Computed values

Within PBEsol ΔSCF on r2SCAN+rVV10 geometries, a surface O atom (bonded to 2 Si, and to Zr of the adsorbate; 0.6 Å below the adsorbate-free surface's top heavy atom) beside intact adsorbed ZrCp(NMe2)3 on dried amorphous SiO2, with strained, exposed Si and 1.4 free OH per nm² (coverage 0.69 per nm²) (remark: its lab check passed, but had no case like this; one small patch, and a learned potential made the glass; the surface is metastable, as it has a lower form; partly dissociated, with a bond stretched by over 18%; at best metastable, as a reacted form is lower) is found to have a BE(O 1s) relative to E_vac of the surface prior to adsorption (single-line experimental calibration) of 537.15 eV and an oxygen 1s core-electron binding energy shift (ΔCEBE) from the same level in the substrate of -1.03 eV.
Within r2SCAN ΔSCF on r2SCAN+rVV10 geometries, a surface O atom (bonded to H and 2 Hf; donating an H bond to O; 0.2 Å above the adsorbate-free surface's top heavy atom) beside reacted EtOH (split into C2H5O (on Hf) and H (on O)) on bare amorphous HfO2 substrate (adsorption density 0.84 nm⁻²) (remark: its lab check passed, but had no case like this; one small patch, and a learned potential made the glass; other products may be lower) is found to have a BE(O 1s) relative to E_vac of the surface prior to adsorption (single-line experimental calibration) of 536.96 eV, an oxygen 1s core-electron binding energy shift (ΔCEBE) from the same level in the substrate of 1.36 eV, a ΔBE_initial(O 1s) vs. substrate peak of 0.53 eV and a ΔBE_final(O 1s) vs. substrate peak of 0.83 eV.